Calculated properties

Ba3Mg4Zn4 (I-43m, cubic) was studied in r2SCAN, where its field gradient Vzz (Ba) equals -5.60 ×10²¹ V/m², its quadrupole coupling size (Ba) equals 32.0 MHz, its highest NQR line (Ba) equals 16.0 MHz and its field gradient Vzz (Mg) equals -0.45 ×10²¹ V/m².

Within r2SCAN+SOC, PtRhTaV (Pmmm, orthorhombic) is found to have an orbital moments (spins along b, V) of -0.056 μB and an orbital moments (spins along c, Pt) of -0.003 μB.

Within r2SCAN+U, Bi4EuSr (Amm2, orthorhombic) is found to have a Curie Weiss temperature of -27 K.

Within r2SCAN, Zn4B6O13 (I-43m) (at 600 K) is found to have a frequency below which heat is carried in 100 nm grains (50%) of 98 cm-1 and a frequency below which heat is carried in 100 nm grains (90%) of 635 cm-1.

Within r2SCAN, O12S3TiZn (R3c, rhombohedral) is found to have a rms displacement along one axis at 0 K (Zn) of 0.046 Å, a rms displacement along one axis at 0 K (Ti) of 0.039 Å, a rms displacement along one axis at 0 K (S) of 0.042 Å and a rms displacement along one axis at 0 K (O) of 0.065 Å.

Within r2SCAN, CCe2ClN3 (Cmmm, orthorhombic) (absolute temperature 600 K) is found to have a frequency below which heat is carried in 100 nm grains (90%) of 189 cm-1.

Within r2SCAN, Au-197 Mossbauer data on AuCa2Cu2 (C2/m, monoclinic) is found to have a quadrupole splitting (Au) of 1.29 mm/s, a field gradient Vzz (Au) of 11.6 ×10²¹ V/m² and a field gradient's asymmetry (Au) of 0.53.

CsGa7 (R-3m, rhombohedral) was studied in HSE06+SOC, where its undoped Seebeck coefficient (a, 300 K) equals -34 μV/K and its undoped Seebeck coefficient (a, 900 K) equals -49 μV/K.

IrPd3 (I4/mmm, tetragonal) was studied in r2SCAN, where its field gradient Vzz (Ir) equals 5.88 ×10²¹ V/m², its field gradient's asymmetry (Ir) equals 0.00, its quadrupole coupling size (Ir) equals 116 MHz and its highest NQR line (Ir) equals 58.0 MHz.

Within r2SCAN+rVV10, Cu2HgSe2SnTe2 (C2, monoclinic) is found to have a rms displacement along one axis at 298 K (Cu) of 0.142 Å, a rms displacement along one axis at 298 K (Hg) of 0.157 Å, a rms displacement along one axis at 298 K (Sn) of 0.110 Å, a rms displacement along one axis at 298 K (Te) of 0.115 Å and a rms displacement along one axis at 298 K (Se) of 0.116 Å.

Within r2SCAN+rVV10, Cu2HgSnTeSe3 (Cm) is found to have a field gradient Vzz (Hg) of -3.07 ×10²¹ V/m² and a field gradient's asymmetry (Hg) of 0.46.

A substitutional As impurity at the P site in gamma-MnP4 (on the 4a site, fractional coordinates 0.2, 0.25, 0.44) was studied in r2SCAN with HSE06 band edges, where its transition level above valence band (-1/-2) equals 1.44 eV and its transition level below conduction band (-1/-2) equals 0.28 eV.